Simulation summary

| formula | symmetry | functional | remark | formation energy [eV per atom] |
|---|---|---|---|---|
| AgAu₃Zn₄ | #166 | r²SCAN | - | -0.19 |
| Cu₂SeSnTe₂ | #36 | PBEsol+D3 | - | -0.11 |
| Al₄Co₂CuRu | #139 | r2SCAN+rVV10 | - | -0.52 |
| CoCu3 | C2/m | HSE | doubtful: it includes the strain energy of another functional's geometry | 0.05 |
| Mo₃S₄Te₂ | #8 | LDA | - | -0.82 |
| CdMg₃O₈Zn₄ | #5 | GGA-PBEsol | - | -1.83 |
| HfMn₂Ti₃ | #123 | r²SCAN | - | -0.03 |
| BaCrCuTe₃ | #11 | r2SCAN+rVV10 | doubtful: it includes the strain energy of another functional's geometry | -0.89 |
| O₅TiW | #8 | HSE | - | -2.50 |
| Al₄As₄InP | #8 | LAK | doubtful: it includes the strain energy of another functional's geometry | -0.57 |
| Co₃Fe₂Ni₄ | #12 | r2SCAN+rVV10 | - | -0.05 |
| Cd₄HgSSe₃Te | #6 | r²SCAN | - | -0.60 |
| F₆PdRb | #166 | r2SCAN+rVV10 | - | -1.80 |
| AgBiCuO₃ | #7 | AM05 | doubtful: it includes the strain energy of another functional's geometry | -0.59 |
| Ba₂Bi₂O₅ | #62 | MACE-MPA-0 (machine-learned potential) | - | -2.08 |
| In₂Ni₆SbSn | #187 | r²SCAN | - | -0.11 |